DFT results

* ordered Zr₀.₅Ti₀.₅Si₂ [Amm2]: DFT (PBEsol) electronic DOS in a window of about ±0.4 eV centered on the Fermi energy 0.278 states/eV per atom
* ordered AlP₀.₄As₀.₆(100) [I-4m2], 7.9 Å thick film: r2SCAN meta-GGA surface formation energy 0.9 J/m^2
* ordered Mg₀.₅Zn₀.₅Br₂ [C2/m], 2D slab, N = 2 layers: PBE+D3(BJ) electron affinity (EA) 3.6 eV
* GeSi₁₃ [R3m], neutral Si monovacancy (site 6 of 13), calculated in a cell of 42 atoms: DFT (PBEsol) average nearest-neighbor outward relaxation at the defect site -0.499 Å, largest displacement magnitude among host-lattice atoms 1.210 Å
* Hf3W3C5 [Cm], neutral C vacancy (site 2 of 3), 33-atom cell, from the pure elements: DFT (PBE) (remark: doubtful: it includes the strain energy of another functional's geometry) formation energy 1.2 eV
* HfTa2C3 [I4/mmm], (001) surface, 20.2 Å film: r2SCAN meta-GGA mean nearest-neighbour distance 2.205 Å, extent of the slab's atomic coordinates along the surface normal 18.14 Å, smallest interatomic separation 2.085 Å
* ordered AlTe₀.₅Se₀.₅, 2D slab: HSE06@PBE (remark: doubtful) ionization potential (IP) 5.5 eV
* intermetallic TiNbRu₂ [Fm-3m]: DFT (PBEsol) average volume per atom 15 Å^3/atom
* Co₃HfNiSi₄Zr [P2]: DFT (PBE) electronic DOS in a window of about ±0.4 eV centered on the Fermi energy 0.602 states/eV per atom
* Ge₂HfN₄ [R3m], neutral Hf monovacancy (4-fold site), 28-atom simulation cell, with respect to the elemental phases: DFT (PBEsol) (remark: doubtful) formation energy 11.5 eV
* SnSi3 [R3m], (11-20) surface, 8.1 Å film, hydrogen-capped: DFT-LDA ionization potential (IP) 4.8 eV
* tetragonal hafnium oxide(100), 10.7 Å thick film: DFT (PBEsol) ionization potential (IP) 5.7 eV
* α-MgPd3 [I4/mmm], Cd substituting for Pd (site 1 of 3), 16.7% Cd: LAK electronic DOS in a window of about ±0.4 eV centered on the Fermi energy 0.273 states/eV per atom
* MgAl2 [P-3m1]: DFT-LDA electronic DOS in a window of about ±0.2 eV centered on the Fermi energy 0.362 states/eV per atom, ⟨v_F⟩ 11.59 10⁵ m/s
* ordered CrI₂.₅Cl₀.₅, 2D slab: WC maximum spin magnetic moment on a single atom 2.800 Bohr magnetons
* silicon carbide [Cm]: SCAN (remark: doubtful) electronic DOS in a window of about ±0.4 eV centered on the Fermi energy 0.117 states/eV per atom
* ordered AlSb₀.₅As₀.₂₅P₀.₂₅ [P-42m], Cd substituting for Al, substituted fraction x = 1/16: DFT-LDA computed largest spacing between adjacent energy levels near the Fermi level 0.395 eV, computed energy gap between occupied and unoccupied states 0.000 eV
* ordered In₀.₅Ga₁.₅O₃ [Cm]: DFT (PBEsol) lattice parameter along the a axis 12.60 Å, cell length b 3.141 Å, c 5.942 Å, density 6.088 g cm⁻³, mean nearest-neighbour distance 1.888 Å, conventional unit cell angle β 103.0 °
* cubic barium fluoride(111), 18.0 Å thick film: DFT (PBEsol) ionization potential (IP) 7.3 eV
* intermetallic PdInSn(11-20) [P3m1], 5.1 Å thick film: r2SCAN meta-GGA (remark: doubtful: it includes the strain energy of another functional's geometry) surface formation energy 0.7 J/m^2
* InGa3S4, sheet: PET-MAD-S 1.6 (machine-learned potential) maximum phonon frequency at Γ (simulation cell) 361.2 cm⁻¹, alloy formation energy referenced to the corresponding GaS and InS sheets 20.54 meV per atom
* intermetallic Fe₂CoNi₃(100) [C2], 8.1 Å thick film: DFT (PBE) E_vac − E_F 4.9 eV
* Cl₃I₃K₂Re [Fmm2]: r2SCAN meta-GGA maximum spin magnetic moment on a single atom 2.521 Bohr magnetons
* vulcanite (copper monotelluride) [Pmmn], 2D slab, 1-layer-thick film: PBE+D3(BJ) cleavage energy E_cl 0.6 J/m^2